Q: What does rev-vdW-DF2 give for an ordered monolayer of the thiol C18H38S (R-SH → RS* + ½ H2, R = octadecyl) on clean W(110) single-crystal surface (4.04 molecules per square nanometre, with 2 in the computational cell)?
A: The total number of gauche linkages in the tails is 0 per cell, the ⟨N_bonds⟩ (molecule–surface) is 3 per molecule and the average S(molecule)–W(surface) bond distance is 2.45 Å.